Simulation summary

When triclinic F1 Gd1 I8 O23 Sn1 (#1) is calculated with r²SCAN+rVV10, the shear modulus is 16 GPa and the Young's modulus is 41 GPa. We ran r²SCAN on trigonal Al4 H3 N5 (#143) and found that its shear modulus is 38 GPa and its Young's modulus is 100 GPa. When monoclinic Mg1 Ni1 O7 P2 (#5) is calculated with r²SCAN+U, the shear modulus is 68 GPa and the Young's modulus is 176 GPa. We ran r²SCAN on orthorhombic calcium zirconium trioxide (#62) and found that its shear modulus is 94 GPa and its Young's modulus is 236 GPa. When it is measured, the Young's modulus is 180 GPa (ceramic). When HfZrN2 (P63/mmc) is calculated with r²SCAN, the shear modulus is 189 GPa and the Young's modulus is 457 GPa. We ran r²SCAN+rVV10 on monoclinic Ag2 In2 Se1 Te3 (#5) and found that its shear modulus is 13 GPa and its Young's modulus is 37 GPa. We ran r²SCAN on trigonal N1 Y1 Zr2 (#164) and found that its shear modulus is 44 GPa and its Young's modulus is 115 GPa. We ran r²SCAN on Zr2IrPd2Cd2 (I4/mmm) and found that its shear modulus is 32 GPa and its Young's modulus is 89 GPa. We ran r²SCAN on triclinic Ag1 Al2 F8 H7 N2 (#1) and found that its shear modulus is 24 GPa and its Young's modulus is 61 GPa. We ran PBEsol on orthorhombic Hf2 Sc2 Si3 Ta1 (#63) and found that its shear modulus is 80 GPa and its Young's modulus is 201 GPa. We ran r²SCAN on tetragonal C1 N1 Ta2 (#141) and found that its shear modulus is 171 GPa and its Young's modulus is 438 GPa. We ran r²SCAN on Ba3Ru8O24 (P2/m) and found that its shear modulus is 28 GPa and its Young's modulus is 76 GPa.